First-principles data

Compound & Symmetry & System & Functional & Specific surface energy [J/m2] \\
\hline
(100)-oriented AgHfZr surface & P4/nmm & 4.6 Å thick film & MACE-MPA-0 (machine-learned potential) & 1.54 \\